hydroxylated monoclinic HfO2(-111), with 2.3 terminal OH and 2.3 bridging OH per nm², reaction C4H9S* → C4H8 + S* + H* at a full inhibitor layer of butanethiol (bound by BuSH + OH* → C4H9S* + H2O; 3.8 per nm²), 1.31 nm² cell / transition-state theory on optB88-vdW//r2SCAN+rVV10 (remark: r2SCAN+rVV10 missed its lab check on layers' densities and losses; with estimated vibrations) / log10 of the forward rate constant in s⁻¹ at 250 °C -11.1